DFT results

formula & symmetry & theory & result \\
\hline
Sc4Ge2O & I4/mmm & r2SCAN & single-axis rms displacement u$_{rms}$ (Sc, 298 K) 0.090 angstrom; single-axis rms displacement u$_{rms}$ (Ge, 298 K) 0.081 angstrom; single-axis rms displacement u$_{rms}$ (O, 298 K) 0.111 angstrom \\
cerium(III) vanadium(III) oxide & P2$_1$/c, No. 14 & r2SCAN+U & single-axis rms displacement u$_{rms}$ (Ce, 298 K) 0.070 angstrom; single-axis rms displacement u$_{rms}$ (V, 298 K) 0.057 angstrom; single-axis rms displacement u$_{rms}$ (O, 298 K) 0.079 angstrom \\
CoS$_4$V$_2$ & C2/m, No. 12 & r2SCAN & single-axis rms displacement u$_{rms}$ (Co, 298 K) 0.094 angstrom; single-axis rms displacement u$_{rms}$ (V, 298 K) 0.074 angstrom; single-axis rms displacement u$_{rms}$ (S, 298 K) 0.075 angstrom \\
CuInMn$_2$Se$_4$ & I$\bar{4}$2m, No. 121 & r2SCAN+rVV10 & single-axis rms displacement u$_{rms}$ (Cu, 298 K) 0.146 angstrom; single-axis rms displacement u$_{rms}$ (Mn, 298 K) 0.128 angstrom; single-axis rms displacement u$_{rms}$ (In, 298 K) 0.120 angstrom; single-axis rms displacement u$_{rms}$ (Se, 298 K) 0.117 angstrom \\
Ca3YAs3 & P213 & r2SCAN & single-axis rms displacement u$_{rms}$ (Ca, 298 K) 0.098 angstrom; single-axis rms displacement u$_{rms}$ (Y, 298 K) 0.093 angstrom; single-axis rms displacement u$_{rms}$ (As, 298 K) 0.091 angstrom \\
Br$_3$InK & P$\bar{3}$, No. 147 & r2SCAN+rVV10 & single-axis rms displacement u$_{rms}$ (K, 298 K) 0.206 angstrom; single-axis rms displacement u$_{rms}$ (In, 298 K) 0.156 angstrom; single-axis rms displacement u$_{rms}$ (Br, 298 K) 0.177 angstrom \\
SnSr$_4$Te$_5$ & I4, No. 79 & r2SCAN+rVV10 & single-axis rms displacement u$_{rms}$ (Sr, 298 K) 0.114 angstrom; single-axis rms displacement u$_{rms}$ (Sn, 298 K) 0.137 angstrom; single-axis rms displacement u$_{rms}$ (Te, 298 K) 0.112 angstrom \\
Sr6TeSe5 & C2/m & r2SCAN+rVV10 & single-axis rms displacement u$_{rms}$ (Sr, 298 K) 0.100 angstrom; single-axis rms displacement u$_{rms}$ (Te, 298 K) 0.096 angstrom; single-axis rms displacement u$_{rms}$ (Se, 298 K) 0.099 angstrom \\